Calculations on Ir(C2H4)2Cp adsorbed on Si-terminated IrSi(011) (axes b < a < c) with rev-vdW-DF2 (remark: an adsorbed state has a lower form, perhaps behind a barrier) yield a nearest surface Si distance from adsorbate Ir of 2.83 Å, a longest intra-adsorbate Ir-C bond length of 2.31 Å and a maximum C–C bond distance in the adsorbate of 1.44 Å.